Calculated properties

Formula & Symmetry & Method & Result \\
\hline
CaHfNi₂Al₄ & Amm2, orthorhombic & DFT (r2SCAN) & mean interband ε2 from 800 to 2500 nm 32 \\
In₂Nb₃S₆ & R32, rhombohedral & r²SCAN+rVV10 & formation energy -1.11 eV per atom \\
RbAgLa2Br8 & P2/m & r²SCAN+rVV10 & nearest neighbours (Ag–Br) 2.80 Å; nearest neighbours (La–Br) 2.88 Å; nearest neighbours (Rb–Br) 3.28 Å \\
TiAgZn2 & Fm-3m & DFT (r2SCAN) & permittivity at 633 nm (ε1) 2.6; permittivity at 633 nm (ε2) 17 \\
KNiUTe₃ & Cmcm, orthorhombic & r²SCAN+rVV10 & states at Fermi level with spin-orbit coupling 0.36 per eV per atom \\
Y₃Zn₉Ga₂ & Immm, orthorhombic & DFT (r2SCAN) & mean Bader charge (Y) 1.64 e; mean Bader charge (Zn) -0.45 e; mean Bader charge (Ga) -0.44 e \\
ThB₂O₅ & C2/c, monoclinic & DFT (r2SCAN) & electron density of states mass 9.3 m_e; effective density of conduction states at 300 K 7.1e+20 per cm³; distance to the next conduction band 0.00 eV; hole mass 1.4 m_e; hole density of states mass 5.2 m_e; effective density of valence states at 300 K 3e+20 per cm³ \\
PbTcO₄ & P2₁/c, monoclinic & DFT (r2SCAN) & mean Bader charge (Pb) 1.53 e; mean Bader charge (Tc) 2.40 e; mean Bader charge (O) -0.98 e \\
Ni₂Pd₆Cu₃ & P1̄, triclinic & DFT (r2SCAN) & magnetic moment 0.27 μB per atom \\
K₂Na₃TlCl₆ & C2/m, monoclinic & r²SCAN+rVV10 & band centre from the valence band top (filled shells, Cl 3p) -1.73 eV \\
Rb₃PbNp₂O₉ & P3̄m1, trigonal & r²SCAN shifted to the HSE06 gap & refractive index at 589 nm (across c) 3.68; refractive index at 589 nm (along c) 3.74 \\
La₃MgO & Cmmm, orthorhombic & r²SCAN+rVV10 & interband ε2 (3 eV) 5.5; interband ε2 (5 eV) 3.9 \\